First-principles data

Task: estimate the DFT (r2SCAN) result for NiCuSn2 [P-3m1].
Answer: ρ 8.43 g/cc, formation energy with respect to competing phases 11 meV/atom, cohesive energy 3.88 eV/atom and Fermi-level density of states 0.37 per eV per atom

Experimentally, Na2O (Fm-3m) has a density of 2.395 g/cm³ and a cohesive energy of 3.03 eV per atom (heats of formation).
Q: What does DFT (r2SCAN) give for Na2O [Fm-3m]?
A: The ρ is 2.48 g/cc, the formation energy with respect to competing phases is -383 meV/atom and the cohesive energy is 3.02 eV/atom.

Task: estimate the DFT (r2SCAN) result for HfCd [P4/mmm].
Answer: ρ 11.31 g/cc, formation energy with respect to competing phases 16 meV/atom, cohesive energy 3.80 eV/atom and Fermi-level density of states 0.55 per eV per atom

Q: What does DFT (r2SCAN) give for Li5AuO4 [I-4]?
A: The ρ is 5.09 g/cc and the cohesive energy is 3.88 eV/atom.

Q: What does r2SCAN+rVV10 give for Na3SbO [Cmc21]?
A: The ρ is 2.92 g/cc and the cohesive energy is 2.85 eV/atom.

Task: estimate the DFT (r2SCAN) result for KTi4Ta14Re16Bi4 [P4/mmm].
Answer: ρ 15.17 g/cc, formation energy with respect to competing phases 25 meV/atom, cohesive energy 7.14 eV/atom and Fermi-level density of states 0.21 per eV per atom

Q: What does r2SCAN+rVV10 give for Tl6Cd2Br3Cl7 [Cm]?
A: The ρ is 6.19 g/cc and the cohesive energy is 2.86 eV/atom.

Task: estimate the HSE06+D3 result for Ti6PNS13 [R3].
Answer: ρ 3.09 g/cc and formation energy with respect to competing phases 121 meV/atom

Q: What does DFT (r2SCAN) give for Fe2NiPd [Pmma]?
A: The ρ is 9.23 g/cc, the cohesive energy is 4.56 eV/atom and the Fermi-level density of states is 0.822 per eV per atom.

Task: estimate the DFT (r2SCAN) result for Zr6RuSb2 [I4/mmm].
Answer: ρ 7.22 g/cc, formation energy with respect to competing phases 197 meV/atom, cohesive energy 5.53 eV/atom and Fermi-level density of states 0.47 per eV per atom

Task: estimate the r2SCAN+rVV10 result for CH3NH3InGe2Cl6 [P1].
Answer: ρ 2.61 g/cc, formation energy with respect to competing phases 84 meV/atom and cohesive energy 3.37 eV/atom

Q: What does DFT (r2SCAN) give for Mn3FeSi4 [R3]?
A: The ρ is 5.96 g/cc, the formation energy with respect to competing phases is 21 meV/atom, the cohesive energy is 4.44 eV/atom and the Fermi-level density of states is 0.29 per eV per atom.

Q: What does DFT (r2SCAN) give for Ca3La3Cu16Al7 [R3m]?
A: The ρ is 5.93 g/cc, the cohesive energy is 3.89 eV/atom and the Fermi-level density of states is 0.483 per eV per atom.

Q: What does DFT (r2SCAN) give for CaBe3O4 [Pmn21]?
A: The ρ is 2.85 g/cc, the formation energy with respect to competing phases is 54 meV/atom and the cohesive energy is 6.07 eV/atom.

Q: What does DFT (r2SCAN) give for ZnCo2N2 [C2/m]?
A: The ρ is 6.04 g/cc, the formation energy with respect to competing phases is 313 meV/atom, the cohesive energy is 3.83 eV/atom and the Fermi-level density of states is 0.42 per eV per atom.

Q: What does DFT (r2SCAN) give for Si7C3O2N4 [Cmc21]?
A: The ρ is 3.07 g/cc, the formation energy with respect to competing phases is 103 meV/atom and the cohesive energy is 6.18 eV/atom.

Task: estimate the DFT (r2SCAN) result for Ba3In2WO9 [P-3m1].
Answer: ρ 7.42 g/cc, formation energy with respect to competing phases 8 meV/atom and cohesive energy 5.57 eV/atom

Task: estimate the r2SCAN+rVV10 result for K2Ba5Mg4Mn8As12 [I4/mmm].
Answer: ρ 4.91 g/cc, formation energy with respect to competing phases 24 meV/atom and cohesive energy 3.70 eV/atom

Task: estimate the DFT (r2SCAN) result for LiSc5Hf2(AsO4)8 [I-42m].
Answer: ρ 5.11 g/cc, formation energy with respect to competing phases 30 meV/atom and cohesive energy 5.46 eV/atom

Experiment gives Cu3AsS4 (I-42m) a density of 4.4 g/cm³ (luzonite, specific gravity of mineral).
Task: estimate the DFT (r2SCAN) result for luzonite Cu3AsS4.
Answer: ρ 4.51 g/cc, formation energy with respect to competing phases 22 meV/atom and cohesive energy 3.58 eV/atom

Task: estimate the DFT (r2SCAN) result for Nb3VO10 [P21/c].
Answer: ρ 4.98 g/cc, formation energy with respect to competing phases 36 meV/atom and cohesive energy 6.51 eV/atom

Q: What does DFT (r2SCAN) give for Li4TaNb3O12 [R3]?
A: The ρ is 5.34 g/cc, the formation energy with respect to competing phases is 1 meV/atom and the cohesive energy is 6.22 eV/atom.

Q: What does r2SCAN+rVV10 give for Cs2HgSnSe4 [P42/mcm]?
A: The ρ is 5.74 g/cc, the formation energy with respect to competing phases is 28 meV/atom and the cohesive energy is 2.96 eV/atom.

Task: estimate the r2SCAN+rVV10 result for Rh5Bi8 [P-1].
Answer: ρ 11.87 g/cc, formation energy with respect to competing phases 39 meV/atom, cohesive energy 3.99 eV/atom and Fermi-level density of states 0.48 per eV per atom